First-principles data

amorphous In-Ga-Zn oxide (In:Ga:Zn = 10:1:1), In atom (neighbours O at 2.06, 2.09, 2.13, 2.16 and 2.23 Å; nearest metal In at 3.20 Å; 2.72 Å from the defect) at interstitial H (charge +1; as a hydroxyl; nearest metals In at 2.7 Å, In at 2.7 Å, In at 2.7 Å, In at 3.2 Å and In at 3.2 Å)
functional: DFT-r2SCAN
remark: not checked against measurements; a learned potential made the glass; the structure isn't a minimum in HSE06; without the cell's charged background, about 0.2 eV higher per unit of positive charge; with the core hole its sign may differ
initial-state In 1s core-level binding energy shift relative to the In average in the defect-free film: 0.28 eV
In 1s binding energy shift in the initial-state approximation, relative to the same atom without the defect: 0.44 eV

amorphous In-Ga-Zn oxide (In:Ga:Zn = 3:1:1), In atom (bonded to 5 O; 2.83 Å from the defect) at an O vacancy (charge 0; the missing O was bonded to 4 In; nearest metals In at 1.9 Å, In at 2.3 Å, In at 2.6 Å, In at 2.6 Å and In at 2.8 Å)
functional: DFT-r2SCAN
remark: not checked against measurements; a learned potential made the glass; it may ionize in a larger cell; with the core hole its sign may differ
initial-state In 1s core-level binding energy shift relative to the In average in the defect-free film: -0.42 eV
In 1s binding energy shift in the initial-state approximation, relative to the same atom without the defect: 0.01 eV

amorphous In-Ga-O with In:Ga = 3:1, In atom (neighbours O at 2.05, 2.11, 2.11, 2.12 and 2.47 Å; nearest metal Ga at 3.35 Å; 2.91 Å from the defect) at interstitial H (charge +1; as a hydroxyl; nearest metals Ga at 2.4 Å, In at 2.6 Å, In at 2.7 Å, In at 2.9 Å and In at 3.1 Å)
functional: DFT-r2SCAN
remark: not checked against measurements; a learned potential made the glass; without the cell's charged background, about 0.2 eV higher per unit of positive charge; with the core hole its sign may differ
initial-state In 1s core-level binding energy shift relative to the In average in the defect-free film: 0.11 eV
In 1s binding energy shift in the initial-state approximation, relative to the same atom without the defect: 0.22 eV

amorphous In-Ga-O with In:Ga = 2:1, In atom (bonded to 5 O; 3.93 Å from the defect) at interstitial H (charge +1; as a hydroxyl; nearest metals In at 2.5 Å, In at 2.7 Å, In at 2.7 Å, In at 2.8 Å and In at 2.9 Å)
functional: DFT-r2SCAN
remark: not checked against measurements; a learned potential made the glass; without the cell's charged background, about 0.2 eV higher per unit of positive charge; with the core hole its sign may differ
initial-state In 1s core-level binding energy shift relative to the In average in the defect-free film: 0.25 eV
In 1s binding energy shift in the initial-state approximation, relative to the same atom without the defect: 0.05 eV

amorphous In-Ga-O with In:Ga = 1:1, In atom (bonded to 5 O; 2.65 Å from the defect) at interstitial H (charge +1; as a hydroxyl; nearest metals Ga at 2.5 Å, In at 2.6 Å, In at 2.9 Å, Ga at 3.1 Å and Ga at 3.2 Å)
functional: DFT-r2SCAN
remark: not checked against measurements; a learned potential made the glass; without the cell's charged background, about 0.2 eV higher per unit of positive charge; with the core hole its sign may differ
initial-state In 1s core-level binding energy shift relative to the In average in the defect-free film: 0.16 eV
In 1s binding energy shift in the initial-state approximation, relative to the same atom without the defect: 0.22 eV

amorphous In-Zn-O with In:Zn = 1:2, In atom (bonded to 5 O; to 4 O without the defect; 2.98 Å from the defect) at an O vacancy holding one H (charge +1; as H on metal; the missing O was bonded to 1 In and 3 Zn; nearest metals Zn at 1.9 Å, Zn at 1.9 Å, In at 2.4 Å, Zn at 2.8 Å and In at 3.0 Å)
functional: DFT-r2SCAN
remark: not checked against measurements; a learned potential made the glass; includes a lasting rearrangement of the glass; without the cell's charged background, about 0.2 eV higher per unit of positive charge; with the core hole its sign may differ
initial-state In 1s core-level binding energy shift relative to the In average in the defect-free film: 0.02 eV
In 1s binding energy shift in the initial-state approximation, relative to the same atom without the defect: -0.13 eV

amorphous In-Ga-Zn oxide (In:Ga:Zn = 2:3:1), In atom (bonded to 6 O and 1 H; to 6 O without the defect; 1.97 Å from the defect) at interstitial H (charge -1; as H on metal; nearest metals In at 1.9 Å, In at 2.0 Å, Ga at 3.0 Å, Ga at 3.2 Å and In at 3.4 Å)
functional: DFT-r2SCAN
remark: not checked against measurements; a learned potential made the glass; the structure isn't a minimum in HSE06; usually not the lowest form at this charge; without the cell's charged background, about 0.2 eV higher per unit of positive charge; with the core hole its sign may differ
initial-state In 1s core-level binding energy shift relative to the In average in the defect-free film: 0.09 eV
In 1s binding energy shift in the initial-state approximation, relative to the same atom without the defect: 0.11 eV

amorphous oxide with a metal composition of In:Ga:Zn = 5:1:6, In atom (bonded to 5 O; 3.72 Å from the defect) at an O vacancy holding one H (charge +1; as H on metal; the missing O was bonded to 3 In and 1 Ga; nearest metals Ga at 1.7 Å, In at 2.4 Å, In at 2.4 Å, In at 2.8 Å and Zn at 3.5 Å)
functional: DFT-r2SCAN
remark: not checked against measurements; a learned potential made the glass; without the cell's charged background, about 0.2 eV higher per unit of positive charge; with the core hole its sign may differ
initial-state In 1s core-level binding energy shift relative to the In average in the defect-free film: 0.11 eV
In 1s binding energy shift in the initial-state approximation, relative to the same atom without the defect: 0.00 eV

amorphous oxide with a metal composition of In:Ga:Zn = 4:2:3, In atom (bonded to 4 O; to 5 O without the defect; 2.38 Å from the defect) at an O vacancy with one H 3.5 Å away (charge -1; as H on metal; the missing O was bonded to 3 In and 1 Zn; the metals nearest to the vacant site are In at 1.9 Å, In at 2.2 Å, In at 2.2 Å, In at 2.4 Å and Zn at 2.9 Å)
functional: DFT-r2SCAN
remark: not checked against measurements; a learned potential made the glass; it may ionize in a larger cell; metals trap two of the electrons, and in HSE06 such forms are almost never as stable as charge +1; without the cell's charged background, about 0.2 eV higher per unit of positive charge; with the core hole its sign may differ
initial-state In 1s core-level binding energy shift relative to the In average in the defect-free film: 0.10 eV
In 1s binding energy shift in the initial-state approximation, relative to the same atom without the defect: 0.32 eV

amorphous oxide with a metal composition of In:Ga:Zn = 3:2:1, In atom (bonded to 4 O; to 5 O without the defect; 2.33 Å from the defect) at an O vacancy holding one H (charge +1; as H on metal; the missing O was bonded to 1 In, 1 Ga and 1 Zn; nearest metals Ga at 1.8 Å, Zn at 1.9 Å, In at 2.3 Å, Ga at 3.2 Å and Ga at 3.5 Å)
functional: DFT-r2SCAN
remark: not checked against measurements; a learned potential made the glass; without the cell's charged background, about 0.2 eV higher per unit of positive charge; with the core hole its sign may differ
initial-state In 1s core-level binding energy shift relative to the In average in the defect-free film: 0.50 eV
In 1s binding energy shift in the initial-state approximation, relative to the same atom without the defect: 0.66 eV

amorphous In-Ga-Zn oxide (In:Ga:Zn = 2:1:3), In atom (bonded to 5 O; 3.37 Å from the defect) at interstitial H (charge -1; as a hydroxyl; nearest metals Zn at 2.5 Å, Zn at 2.5 Å, In at 2.7 Å, Ga at 2.7 Å and Zn at 3.2 Å)
functional: DFT-r2SCAN
remark: not checked against measurements; a learned potential made the glass; it may ionize in a larger cell; metals trap two of the electrons, and in HSE06 such forms are almost never as stable as charge +1; without the cell's charged background, about 0.2 eV higher per unit of positive charge; with the core hole its sign may differ
initial-state In 1s core-level binding energy shift relative to the In average in the defect-free film: -0.01 eV
In 1s binding energy shift in the initial-state approximation, relative to the same atom without the defect: -0.25 eV

amorphous In-Zn-O with In:Zn = 5:1, In atom (bonded to 5 O; 3.98 Å from the defect) at an O vacancy holding one H (charge -1; as H on metal; the missing O was bonded to 3 In; nearest metals In at 1.7 Å, In at 2.0 Å, In at 2.3 Å, In at 2.9 Å and Zn at 3.4 Å)
functional: DFT-r2SCAN
remark: not checked against measurements; a learned potential made the glass; the structure isn't a minimum in HSE06; it may ionize in a larger cell; metals trap two of the electrons, and in HSE06 such forms are almost never as stable as charge +1; without the cell's charged background, about 0.2 eV higher per unit of positive charge; with the core hole its sign may differ
initial-state In 1s core-level binding energy shift relative to the In average in the defect-free film: -0.13 eV
In 1s binding energy shift in the initial-state approximation, relative to the same atom without the defect: 0.13 eV

amorphous oxide with a metal composition of In:Ga:Zn = 1:2:1, In atom (bonded to 6 O; 2.84 Å from the defect) at interstitial H (charge +1; as a hydroxyl; nearest metals In at 2.6 Å, Zn at 2.7 Å, In at 2.8 Å, Zn at 2.9 Å and In at 3.0 Å)
functional: DFT-r2SCAN
remark: not checked against measurements; a learned potential made the glass; without the cell's charged background, about 0.2 eV higher per unit of positive charge; with the core hole its sign may differ
initial-state In 1s core-level binding energy shift relative to the In average in the defect-free film: -0.17 eV
In 1s binding energy shift in the initial-state approximation, relative to the same atom without the defect: 0.20 eV

amorphous In-Ga-O with In:Ga = 1:2, In atom (with a share of the trapped electrons; neighbours O at 2.19, 2.19, 2.27, 2.36 and 2.40 Å; nearest metal Ga at 2.74 Å; 2.23 Å from the defect) at an O vacancy holding one H (charge -1; as H on metal; the missing O was bonded to 1 In and 2 Ga; nearest metals Ga at 1.7 Å, Ga at 1.9 Å, In at 2.2 Å, In at 3.2 Å and Ga at 3.5 Å)
functional: DFT-r2SCAN
remark: not checked against measurements; a learned potential made the glass; the structure isn't a minimum in HSE06; metals trap two of the electrons, and in HSE06 such forms are almost never as stable as charge +1; without the cell's charged background, about 0.2 eV higher per unit of positive charge; with the core hole its sign may differ
initial-state In 1s core-level binding energy shift relative to the In average in the defect-free film: -0.04 eV
In 1s binding energy shift in the initial-state approximation, relative to the same atom without the defect: 0.24 eV

amorphous In-Zn-O with In:Zn = 2:1, In atom (with a share of the trapped electrons; neighbours O at 2.07, 2.11 and 2.15 Å; nearest metal In at 2.94 Å; 3.76 Å from the defect) at an O vacancy holding one H (charge -1; as H on metal; the missing O was bonded to 3 In and 1 Zn; nearest metals In at 1.8 Å, In at 2.3 Å, Zn at 2.7 Å, In at 3.7 Å and In at 3.8 Å)
functional: DFT-r2SCAN
remark: not checked against measurements; a learned potential made the glass; it may ionize in a larger cell; metals trap two of the electrons, and in HSE06 such forms are almost never as stable as charge +1; without the cell's charged background, about 0.2 eV higher per unit of positive charge; with the core hole its sign may differ
initial-state In 1s core-level binding energy shift relative to the In average in the defect-free film: 0.31 eV
In 1s binding energy shift in the initial-state approximation, relative to the same atom without the defect: 0.72 eV

amorphous In-Zn-O with In:Zn = 1:3, In atom (with a share of the trapped electrons; neighbours O at 2.12, 2.17, 2.27 and 2.31 Å; nearest metal Zn at 2.85 Å; 1.68 Å from the defect) at an O vacancy (charge 0; the missing O was bonded to 1 In and 3 Zn; nearest metals In at 1.7 Å, Zn at 1.8 Å, Zn at 2.1 Å, Zn at 2.5 Å and In at 3.3 Å)
functional: DFT-r2SCAN
remark: not checked against measurements; a learned potential made the glass; it may ionize in a larger cell; with the core hole its sign may differ
initial-state In 1s core-level binding energy shift relative to the In average in the defect-free film: -0.14 eV
In 1s binding energy shift in the initial-state approximation, relative to the same atom without the defect: 0.39 eV

amorphous In2O3, In atom (neighbours O at 2.11, 2.21, 2.22, 2.23, 2.45 and 2.51 Å; H at 1.92 Å; nearest metal In at 3.33 Å; 1.92 Å from the defect) at an O vacancy with one H 3.8 Å away (charge -1; as H on metal; the missing O was bonded to 3 In; the metals nearest to the vacant site are In at 1.8 Å, In at 1.9 Å, In at 2.2 Å, In at 3.5 Å and In at 3.5 Å)
functional: DFT-r2SCAN
remark: not checked against measurements; a learned potential made the glass; it may ionize in a larger cell; metals trap two of the electrons, and in HSE06 such forms are almost never as stable as charge +1; without the cell's charged background, about 0.2 eV higher per unit of positive charge; with the core hole its sign may differ
initial-state In 1s core-level binding energy shift relative to the In average in the defect-free film: 0.17 eV
In 1s binding energy shift in the initial-state approximation, relative to the same atom without the defect: 0.58 eV

amorphous In-Ga-Zn oxide (In:Ga:Zn = 4:1:1), In atom (bonded to 4 O; 2.56 Å from the defect) at interstitial H (charge +1; as a hydroxyl; nearest metals Zn at 2.4 Å, Ga at 2.5 Å, In at 2.6 Å, In at 2.8 Å and In at 2.9 Å)
functional: DFT-r2SCAN
remark: not checked against measurements; a learned potential made the glass; without the cell's charged background, about 0.2 eV higher per unit of positive charge; with the core hole its sign may differ
initial-state In 1s core-level binding energy shift relative to the In average in the defect-free film: 0.55 eV
In 1s binding energy shift in the initial-state approximation, relative to the same atom without the defect: 0.35 eV

amorphous In-Ga-Zn oxide (In:Ga:Zn = 1:4:1), In atom (with a share of the trapped electrons; neighbours O at 2.08, 2.17 and 2.19 Å; nearest metal Ga at 2.67 Å; 1.57 Å from the defect) at an O vacancy (charge 0; the missing O was bonded to 1 In, 1 Ga and 1 Zn; nearest metals Ga at 1.5 Å, In at 1.6 Å, Zn at 2.2 Å, Ga at 3.3 Å and Ga at 3.6 Å)
functional: DFT-r2SCAN
remark: not checked against measurements; a learned potential made the glass; with the core hole its sign may differ
initial-state In 1s core-level binding energy shift relative to the In average in the defect-free film: 0.57 eV
In 1s binding energy shift in the initial-state approximation, relative to the same atom without the defect: 0.56 eV

amorphous In-Ga-Zn oxide (In:Ga:Zn = 2:1:1), In atom (bonded to 6 O; 3.82 Å from the defect) at interstitial H (charge -1; as a hydroxyl; nearest metals Ga at 2.2 Å, Zn at 2.3 Å, In at 2.4 Å, In at 3.0 Å and In at 3.0 Å)
functional: DFT-r2SCAN
remark: not checked against measurements; a learned potential made the glass; it may ionize in a larger cell; metals trap two of the electrons, and in HSE06 such forms are almost never as stable as charge +1; without the cell's charged background, about 0.2 eV higher per unit of positive charge; with the core hole its sign may differ
initial-state In 1s core-level binding energy shift relative to the In average in the defect-free film: -0.43 eV
In 1s binding energy shift in the initial-state approximation, relative to the same atom without the defect: -0.02 eV

amorphous In-Zn-O with In:Zn = 1:1, In atom (with a share of the trapped electrons; neighbours O at 2.10, 2.16, 2.24 and 2.61 Å; H at 2.42 Å; nearest metal Zn at 2.63 Å; 1.6 Å from the defect) at an O vacancy with one H 2.0 Å away (charge -1; as H on metal; the missing O was bonded to 1 In and 3 Zn; the metals nearest to the vacant site are In at 1.6 Å, Zn at 1.9 Å, Zn at 2.1 Å, Zn at 2.6 Å and Zn at 3.3 Å)
functional: DFT-r2SCAN
remark: not checked against measurements; a learned potential made the glass; it may ionize in a larger cell; metals trap two of the electrons, and in HSE06 such forms are almost never as stable as charge +1; without the cell's charged background, about 0.2 eV higher per unit of positive charge; with the core hole its sign may differ
initial-state In 1s core-level binding energy shift relative to the In average in the defect-free film: 0.00 eV
In 1s binding energy shift in the initial-state approximation, relative to the same atom without the defect: 0.05 eV